Calculated properties

Crystal	System	Theory	Remark	C_Q(¹⁷O) [MHz]
InGaZnO4 quenched into the amorphous state at 3 K ps⁻¹	O atom (bonded to 1 In and 2 Ga at 1.79 to 2.23 Å), quenched sample no. 5, free of defects	r²SCAN with semicore states	such values missed their lab check; a learned potential made the glass	5.47